DFT results

| crystal | space group | case | method | remark | result |
|---|---|---|---|---|---|
| Mg3Y3RhAgCu | P3 | neutral Mg vacancy, 27-atom cell | r2SCAN | - | average outward movement of the atoms coordinating the defect site -0.009 angstrom; maximum atomic displacement in the host lattice 0.177 angstrom |
| HfGaF₅ | C2/c | Ta_Hf defect, 1 out of 4 | r2SCAN | - | net magnetic moment of the simulation cell (spin only) 1 μ_B |
| Ag₈Ge | C2/m | - | HSE06 | - | theoretical band gap Eg 0.0 eV |
| ordered Ba₀.₅Ca₀.₅MoO₄ | I4̄ | - | mBJ | - | theoretical band gap Eg 4.5 eV |
| ZrRuCoGa | F-43m | neutral Zr-on-Ga antisite, 32-atom cell | r²SCAN+SOC | - | DOS within ~0.4 eV of EF 0.375 states/eV per atom |
| CuAl7 | Cm | Ge substituting for Al (next to 8 Al and 4 Cu), 1 in 42 | r2SCAN | - | DOS within ~0.4 eV of EF 0.333 states/eV per atom |
| ordered Ta₀.₅Nb₀.₅C | P4/nmm | neutral Nb_Ta defect, supercell of 32 atoms | r²SCAN+SOC | - | DOS within ~0.4 eV of EF 0.326 states/eV per atom |
| BaCo₂Ga₉ | P6/mmm | - | SG4 | - | DOS within ~0.4 eV of EF 0.230 states/eV per atom |
| Cu3Au-type PtNi₃ | - | Al_Pt defect, 1 out of 8 | PBEsol+DMFT | - | largest long-lived d-shell local moment in the paramagnetic state 0.316 μ_B; largest instantaneous d-electron local moment 1.055 μ_B |
| La₂NiAu₂ | C2/m | - | r²SCAN+rVV10 | - | theoretical band gap Eg 0.0 eV |
| NbMo₃S₃Se₅ | Cm | Te_Se defect (site 3 of 5), 1 out of 10 | LDA | - | DOS within ~0.4 eV of EF 0.349 states/eV per atom |
| Ni3CoPt2 | Pm | - | EAM (force field) | - | bulk modulus K 200 GPa |
| lithium potassium sulfate | P6₃ | Cl_O defect (2-fold site), 1 out of 24 | HSE06 | - | substitution energy E_sub 3.2 eV |
| Ta₄AlC₃ | P6₃/mmc | La_Ta defect (6-fold site), with 12.5% lanthanum | vdW-DF3-opt1 | - | DOS within ~0.4 eV of EF 0.282 states/eV per atom |
| ScIrGa₂ | Cmcm | (110) surface, thickness t = 7.7 Å | r2SCAN | - | WF 3.5 eV |
| ordered SrAg₂Sb₀.₅As₁.₅ | P4̄m2 | neutral V_Sr defect, 30-atom supercell, referenced to the pure elements | PBEsol | - | formation energy 3.7 eV |
| MgGeNb₂O₈ | Cm | Sn_Nb defect (site 2 of 2), 1 out of 8 | r²SCAN+D3(BJ)-ATM | - | net magnetic moment of the simulation cell (spin only) 1 μ_B; largest on-site spin moment 0.803 μ_B |
| Tl2PdHg2Cl8 | C2/m | - | HSE06 | - | theoretical widest gap in the density of states around EF 3.186 eV; theoretical energy gap between occupied and unoccupied states 3.186 eV |
| CuAl₅ | P6̄m2 | neutral Cu_Al defect (site 2 of 3), in the copper-rich limit, using a cell of 24 atoms | PET-OMAD-S (machine-learned potential) | - | formation energy 0.0 eV |
| ordered Ga₀.₂₅Al₀.₇₅P₀.₅Sb₀.₅ | Cm | (010) surface, thickness t = 4.1 Å | AM05 | - | VBM depth below vacuum 5.2 eV |
| ordered In₀.₇₅Ga₀.₂₅Te₀.₂₅Se₀.₅S₀.₂₅ | Pm | - | r²SCAN+D3(BJ) | - | bulk modulus K 28 GPa |
| BeCdSn₂As₄ | I4̄2m | - | TPSS | - | theoretical band gap Eg 0.0 eV |
| Mg₄VO₅ | I4/m | (001) surface, thickness t = 8.5 Å | PBEsol | not the ground state | theoretical band gap Eg 0.0 eV |
| Zr₄SiC₂ | Cmcm | Cl_C defect, 1 out of 8 | TM | - | DOS within ~0.4 eV of EF 0.469 states/eV per atom |